Simulation summary

HISS+SOC gives the (110) cubic Ca2PdAu surface (Fm-3m, #225) (5.0 Å slab) (remark: doubtful: it includes the strain energy of another functional's geometry) a γ_surf of 0.61 J/m^2.

PET-OMAD-S (machine-learned potential) predicts that the (110) surface of ScAg8Zn2 (C2/m) (7.9 Å film) has a γ_surf of 1.37 J/m^2.

HSE03 predicts that the (100) tetragonal Nb3Ge2 surface (P4/mbm, #127) (10.2 Å slab) (remark: doubtful: it includes the strain energy of another functional's geometry) has a γ_surf of 2.30 J/m^2.

r2SCAN predicts that the (100) tetragonal VCr7 surface (I4/mmm, #139) (6.0 Å slab) has a γ_surf of 3.61 J/m^2.

CHGNet 0.3.0 (machine-learned potential) predicts that the (11-20) rhombohedral CoOsF6 surface (R-3, #148) (7.8 Å slab) has a γ_surf of 0.67 J/m^2.

PET-OMAD-S (machine-learned potential) predicts that the (10-10) hexagonal cobalt monosulfide surface (14.3 Å slab) has a γ_surf of 0.56 J/m^2.

PBEsol predicts that the (100) tetragonal Ta2Pd surface (P4/nmm, #129) (8.2 Å slab) has a γ_surf of 2.82 J/m^2.

r2SCAN predicts that the (100) tetragonal RuAl3 surface (P42/mnm, #136) (9.7 Å slab) has a γ_surf of 2.32 J/m^2.

PBEsol predicts that the (100) surface of Sr2Pd4As3 (I-4m2) (6.4 Å film) has a γ_surf of 1.12 J/m^2.

LDA gives the (010) monoclinic YZr5N6 surface (C2/m, #12) (14.6 Å slab) (remark: doubtful: it includes the strain energy of another functional's geometry) a γ_surf of 3.23 J/m^2.

PET-OMat-S (machine-learned potential) gives the (100) tetragonal SrCuMnGe2 surface (I-4m2, #119) (6.3 Å slab) a γ_surf of 1.00 J/m^2.

HSE06 predicts that the (100) tetragonal LaPdAuGe2 surface (P4/nmm, #129) (4.4 Å slab) (remark: doubtful: it includes the strain energy of another functional's geometry) has a γ_surf of 1.09 J/m^2.

HISS predicts that the (11-20) rhombohedral InSnBr3 surface (R3c, #161) (4.0 Å slab) (remark: doubtful: it includes the strain energy of another functional's geometry) has a γ_surf of 0.06 J/m^2.

WC gives the (001) monoclinic La2Ni3Si2 surface (C2/m, #12) (5.9 Å slab) (remark: doubtful: it includes the strain energy of another functional's geometry) a γ_surf of 1.86 J/m^2.

HSE06 gives the (11-20) rhombohedral ordered Sr0.5Ca0.5F surface (R-3m, #166) (12.3 Å slab) (remark: doubtful: it includes the strain energy of another functional's geometry) a γ_surf of 0.44 J/m^2.

vdW-DF3-opt2 gives the (110) orthorhombic SrScAgSeTe2 surface (Cmcm, #63) (8.1 Å slab) (remark: doubtful: it includes the strain energy of another functional's geometry) a γ_surf of 0.65 J/m^2.

PBEsol predicts that the (100) surface of CaTl2Br4 (C2/m) (18.3 Å film) has a γ_surf of 0.09 J/m^2.

BEEF-vdW gives the (001) surface of AlVO4 (C2/m) (6.0 Å film) (remark: doubtful: it includes the strain energy of another functional's geometry) a γ_surf of 0.34 J/m^2.

r2SCAN predicts that the (101) tetragonal ScCuOS surface (P4/nmm, #129) (13.2 Å slab) (remark: doubtful: it includes the strain energy of another functional's geometry) has a γ_surf of 0.29 J/m^2.

HSE06 gives the (100) tetragonal YPt2Cu surface (I4/mmm, #139) (6.1 Å slab) (remark: doubtful: it includes the strain energy of another functional's geometry) a γ_surf of 1.54 J/m^2.

r2SCAN gives the (110) tetragonal Ta2Mo3 surface (P4/mmm, #123) (6.7 Å slab) a γ_surf of 3.07 J/m^2.

PET-OMat-S (machine-learned potential) gives the (110) surface of Tl2ZrBr6 (C2/m) (11.9 Å film) (remark: doubtful: the cells may differ in a second way, such as a distortion that only some of them made, so their differences needn't come from the stated change) a γ_surf of 0.00 J/m^2.

optPBE-vdW gives the (0001) hexagonal CmCl3 surface (P63/m, #176) (10.3 Å slab) (remark: doubtful: it includes the strain energy of another functional's geometry) a γ_surf of 0.46 J/m^2.

PET-MAD-S 1.6 (machine-learned potential) gives the (001) surface of Pb2SnS3 (Immm) (6.2 Å film) a γ_surf of 0.61 J/m^2.

HISS predicts that the (100) orthorhombic GaAl4PSb4 surface (Imm2, #44) (6.4 Å slab) (remark: doubtful: it includes the strain energy of another functional's geometry) has a γ_surf of 0.72 J/m^2.

optPBE-vdW predicts that the (100) orthorhombic Zr2Zn3 surface (Fdd2, #43) (9.3 Å slab) (remark: doubtful: it includes the strain energy of another functional's geometry) has a γ_surf of 1.68 J/m^2.

r2SCAN predicts that the (100) surface of Y3Sn7 (Cmmm) (4.4 Å film) has a γ_surf of 0.76 J/m^2.

PET-OMat-S (machine-learned potential) gives the (10-10) surface of MnSn (P6/mmm) (7.7 Å film) a γ_surf of 1.03 J/m^2.

HSE06 gives the (101) tetragonal WMo4Si3 surface (I4/mcm, #140) (10.9 Å slab) (remark: doubtful: it includes the strain energy of another functional's geometry) a γ_surf of 2.54 J/m^2.

PBEsol gives the (100) surface of MgAgCu2 (I-4m2) (7.7 Å film) a γ_surf of 1.29 J/m^2.

PBEsol gives the (010) orthorhombic V7Ru5 surface (Cmmm, #65) (18.9 Å slab) a γ_surf of 2.72 J/m^2.

r2SCAN predicts that the (11-20) trigonal Ca2Au2AsSb surface (P3m1, #156) (9.0 Å slab) (remark: doubtful: it includes the strain energy of another functional's geometry) has a γ_surf of 0.59 J/m^2.